DFT results

formula	symmetry	system	method	result
Ni₂SrSi	Pmmn	(001) surface plane, Sr-terminated, with Ni₂Si beneath	r2SCAN meta-GGA	Sr surface-atom displacement along the outward normal, referenced to the slab center -0.13 Å
Ti₄P₃	I4̄3d	(110) surface plane, terminated by a half-occupied layer of P, with TiP beneath	r2SCAN meta-GGA	P surface-atom displacement along the outward normal, referenced to the slab center -0.05 Å
Co₂BaGe₂	I4/mmm	(103) surface plane, Co-terminated, with Ge beneath	r2SCAN meta-GGA	Co surface-atom displacement along the outward normal, referenced to the slab center -0.71 Å
Ga₃Y₅	P4/ncc	(001) surface plane, Ga-terminated, with 4 Y beneath	r2SCAN meta-GGA	Ga surface-atom displacement along the outward normal, referenced to the slab center -0.61 Å
α-WSnO₄	-	(010) surface plane, terminated by a half-occupied layer of Sn, with O beneath	r2SCAN meta-GGA	Sn surface-atom displacement along the outward normal, referenced to the slab center -0.46 Å
GaCuIrNi	F4̄3m	(100) surface plane, terminated by a half-occupied layer of CuGa, with NiIr beneath	r2SCAN meta-GGA	Cu surface-atom displacement along the outward normal, referenced to the slab center -0.14 Å; Ga surface-atom displacement along the outward normal, referenced to the slab center -0.30 Å
rocksalt SrTe	Fm3̄m	(100) surface plane, SrTe-terminated, with SrTe beneath	r2SCAN+rVV10	Sr surface-atom displacement along the outward normal, referenced to the slab center -0.09 Å; Te surface-atom displacement along the outward normal, referenced to the slab center 0.06 Å
NbGaSr₂O₆	I4/m	(100) surface plane, terminated by 2 O, with Sr₂GaNbO₂ beneath	r2SCAN meta-GGA	O surface-atom displacement along the outward normal, referenced to the slab center -0.19 Å
BiTl₃Cl₆	P4₂/m	(101) surface plane, terminated by a half-occupied layer of Tl, with Cl and Tl beneath	r2SCAN+rVV10	Tl surface-atom displacement along the outward normal, referenced to the slab center -0.11 Å
Mg₄P₆N₁₂Se	I4̄3m	(100) surface plane, terminated by a half-occupied layer of P, with 2 Mg beneath	r2SCAN meta-GGA	P surface-atom displacement along the outward normal, referenced to the slab center 0.13 Å
KYbS2	R-3m	(10-11) surface, ending in half a plane of K over S	r2SCAN meta-GGA	K surface-atom displacement along the outward normal, referenced to the slab center 0.11 Å
OsBr₄	Pbca	(001) surface plane, terminated by 2 Br, with Os beneath	r2SCAN+rVV10	Br surface-atom displacement along the outward normal, referenced to the slab center 0.01 Å